Calculated properties

bare Mo(110) versus hydroxylated wurtzite ZnO(0001), with 5.6 bridging OH per nm², initial uptake of MoCl5 with no inhibitor, precursor pressure at the surface 10 Pa
functional: transition-state theory on rev-vdW-DF2//r²SCAN+rVV10 (no better than guessing on published processes)
remark: this method missed its lab check on sticking probabilities; first steps on ideal surfaces, not a film's selectivity; this approach missed its lab check on selectivity; uptake on Mo(110) may be too high; uptake on ZnO may be too high
log10 of the uptake rate on Mo(110) over that on ZnO (250 °C): 0.0
log10 of the uptake rate on Mo(110) over that on ZnO (400 °C): 0.0
log10 of the uptake rate on Mo(110) over that on ZnO (550 °C): 0.0